Simulation summary

r2SCAN predicts that Mn [P4_132, cubic] has a √⟨u²⟩ per Cartesian component for Mn at 0 K of 0.043 Å. r2SCAN predicts that RhSbSe [P2_13, cubic] has a √⟨u²⟩ per Cartesian component for Rh at 0 K of 0.032 Å, a √⟨u²⟩ per Cartesian component for Sb at 0 K of 0.032 Å and a √⟨u²⟩ per Cartesian component for Se at 0 K of 0.036 Å. r2SCAN predicts that Nd2O2S [P-3m1, trigonal] has a √⟨u²⟩ per Cartesian component for Nd at 0 K of 0.031 Å, a √⟨u²⟩ per Cartesian component for O at 0 K of 0.055 Å and a √⟨u²⟩ per Cartesian component for S at 0 K of 0.049 Å. r2SCAN+U gives Cr4V2O9 [P-3c1, trigonal] a √⟨u²⟩ per Cartesian component for Cr at 0 K of 0.036 Å, a √⟨u²⟩ per Cartesian component for V at 0 K of 0.036 Å and a √⟨u²⟩ per Cartesian component for O at 0 K of 0.051 Å. r2SCAN+rVV10 gives Cd4TeSe3 [Pmm2] a √⟨u²⟩ per Cartesian component for Cd at 0 K of 0.048 Å, a √⟨u²⟩ per Cartesian component for Te at 0 K of 0.043 Å and a √⟨u²⟩ per Cartesian component for Se at 0 K of 0.046 Å. r2SCAN+rVV10 predicts that Ca2SnBr6 [P-31m] has a √⟨u²⟩ per Cartesian component for Ca at 0 K of 0.059 Å, a √⟨u²⟩ per Cartesian component for Sn at 0 K of 0.050 Å and a √⟨u²⟩ per Cartesian component for Br at 0 K of 0.055 Å. r2SCAN+U gives SnVO(PO4) [P-1, triclinic] a √⟨u²⟩ per Cartesian component for Sn at 0 K of 0.041 Å, a √⟨u²⟩ per Cartesian component for V at 0 K of 0.038 Å, a √⟨u²⟩ per Cartesian component for P at 0 K of 0.039 Å and a √⟨u²⟩ per Cartesian component for O at 0 K of 0.058 Å. r2SCAN predicts that chalcopyrite CuInS2 has a √⟨u²⟩ per Cartesian component for Cu at 0 K of 0.055 Å, a √⟨u²⟩ per Cartesian component for In at 0 K of 0.041 Å and a √⟨u²⟩ per Cartesian component for S at 0 K of 0.051 Å. r2SCAN gives double perovskite Sr2NdTaO6 a √⟨u²⟩ per Cartesian component for Sr at 0 K of 0.042 Å, a √⟨u²⟩ per Cartesian component for Nd at 0 K of 0.032 Å, a √⟨u²⟩ per Cartesian component for Ta at 0 K of 0.027 Å and a √⟨u²⟩ per Cartesian component for O at 0 K of 0.061 Å. r2SCAN predicts that Na2Ho2B2TeO10 [P2_1/c, monoclinic] has a √⟨u²⟩ per Cartesian component for Na at 0 K of 0.070 Å, a √⟨u²⟩ per Cartesian component for Ho at 0 K of 0.030 Å, a √⟨u²⟩ per Cartesian component for B at 0 K of 0.052 Å, a √⟨u²⟩ per Cartesian component for Te at 0 K of 0.029 Å and a √⟨u²⟩ per Cartesian component for O at 0 K of 0.056 Å. r2SCAN gives LaRh3B2 [P6/mmm, hexagonal] a √⟨u²⟩ per Cartesian component for La at 0 K of 0.037 Å, a √⟨u²⟩ per Cartesian component for Rh at 0 K of 0.036 Å and a √⟨u²⟩ per Cartesian component for B at 0 K of 0.064 Å. r2SCAN predicts that SrAl2(P2O7)2 [P-1, triclinic] has a √⟨u²⟩ per Cartesian component for Sr at 0 K of 0.048 Å, a √⟨u²⟩ per Cartesian component for Al at 0 K of 0.044 Å, a √⟨u²⟩ per Cartesian component for P at 0 K of 0.038 Å and a √⟨u²⟩ per Cartesian component for O at 0 K of 0.055 Å. r2SCAN predicts that AuCrS4 [P2/m, monoclinic] has a √⟨u²⟩ per Cartesian component for Au at 0 K of 0.032 Å, a √⟨u²⟩ per Cartesian component for Cr at 0 K of 0.041 Å and a √⟨u²⟩ per Cartesian component for S at 0 K of 0.049 Å. r2SCAN+rVV10 gives CsHoZnTe3 [Cmcm, orthorhombic] a √⟨u²⟩ per Cartesian component for Cs at 0 K of 0.051 Å, a √⟨u²⟩ per Cartesian component for Ho at 0 K of 0.038 Å, a √⟨u²⟩ per Cartesian component for Zn at 0 K of 0.051 Å and a √⟨u²⟩ per Cartesian component for Te at 0 K of 0.041 Å. r2SCAN+rVV10 gives BaSnTe2 [P2_1/c, monoclinic] a √⟨u²⟩ per Cartesian component for Ba at 0 K of 0.045 Å, a √⟨u²⟩ per Cartesian component for Sn at 0 K of 0.048 Å and a √⟨u²⟩ per Cartesian component for Te at 0 K of 0.045 Å. r2SCAN predicts that Sr2SnO4 [Pbam, orthorhombic] has a √⟨u²⟩ per Cartesian component for Sr at 0 K of 0.038 Å, a √⟨u²⟩ per Cartesian component for Sn at 0 K of 0.031 Å and a √⟨u²⟩ per Cartesian component for O at 0 K of 0.056 Å.